First-principles data

| Formula | Symmetry | Functional | Remark | Formation energy [eV/atom] | experiment |
|---|---|---|---|---|---|
| Hf2SnZrSe8 | No. 156 | r²SCAN | doubtful: it includes the strain energy of another functional's geometry | -1.3 | - |
| Sn2CuIn | No. 123 | PBEsol | - | 0.2 | - |
| W3Cr5 | No. 123 | r²SCAN | - | 0.2 | - |
| RbNa2BN2 | I4/mmm | LDA | - | -0.9 | - |
| BaRa2PbF8 | No. 123 | PBEsol | - | -3.4 | - |
| BaAg2GeS2Te2 | No. 5 | HSE06 | - | -0.7 | - |
| SnGeSe2 | No. 8 | LDA | - | -0.2 | - |
| Ag4SiGeSe6 | Cm | r²SCAN | - | -0.3 | - |
| SnGe6Si | No. 160 | HSE06 | - | 0.1 | - |
| P2Se | No. 11 | mBEEF | doubtful: it includes the strain energy of another functional's geometry | 0.1 | - |
| CaAg4P2 | No. 166 | rMS-RPBEl | doubtful: it includes the strain energy of another functional's geometry | -0.2 | - |
| NbIrRhPt | No. 47 | HSE06 | - | -0.7 | - |
| HfSi | P63/mmc | PBEsol | - | -0.1 | HfSi (Pnma): formation enthalpy = -34 kcal/mol (298 K, listed as formation energy) |
| InAl3Sb2As2 | No. 8 | PBEsol | - | -0.2 | - |
| GaAlB2As2P2 | No. 6 | SCAN | doubtful: it includes the strain energy of another functional's geometry | -0.1 | - |
| Ga4Al2PSb5 | No. 156 | OFR2 | - | -0.2 | - |
| TlGaPBi | No. 9 | MACE-MPA-0 (machine-learned potential) | - | 0.0 | - |
| CaScAu2Ga2 | No. 164 | r²SCAN | - | -0.8 | - |
| ZnCd3C4N8 | R-3m | PET-OMAD-S (machine-learned potential) | - | 0.0 | - |
| magnesium polonide | No. 216 | r²SCAN+rVV10+SOC | - | -0.6 | - |
| ScIn2AlN4 | No. 160 | PBEsol | - | -0.7 | - |
| YScAlN3 | No. 156 | LDA | doubtful: it includes the strain energy of another functional's geometry | -2.1 | - |
| Cd3Se2Te | No. 156 | r²SCAN | - | -0.7 | - |
| Sc3BPb | Pm-3m | LDA | - | -0.6 | - |